Simulation summary

PBEsol run on Mg2RhPt2 in I4/mmm finished: total magnetic moment per atom = 0.00 μ_B/atom